Simulation summary

[HSE06 hybrid DFT] copper diselenide (CuSe₂) in P6₃/mmc, (11-20) face, 9.5 Å thick layer: near-Fermi-level density of states (DOS, window half-width ≈ 0.2 eV) = 0.420 states/eV per atom
[TM] fluorite-type iron disilicide, (1 1 0) face, 3.8 Å thick layer: near-Fermi-level density of states (DOS, window half-width ≈ 0.2 eV) = 0.510 states/eV per atom